Simulation summary

crystal & space group & system & theory & bulk modulus [GPa] \\
\hline
Co1 Ta6 W5 & Immm & - & DFT-PBEsol & 258 \\
Lu3 Nb1 O7 & Pnma & - & MACE-MPA-0+D3(BJ) (machine-learned potential) & 148 \\
Co7 Fe2 & P-31m & - & EAM (force field) & 165 \\
Ca3 Ge1 Ni7 Si1 & R-3m & R-3m ordered phase, 100% dissimilar pairs & DFT-PBEsol & 110 \\
Au1 Pd2 V1 & R-3m & - & DFT-r2SCAN & 177 \\
Co2Ag3Cu3 & Amm2 & - & EAM (force field) & 126 \\
Co4 Ge4 Zr3 & Immm & - & PET-OMat-S (machine-learned potential) & 158 \\
In3Ga3N2As4 & P3m1 & - & DFT-r2SCAN & 80 \\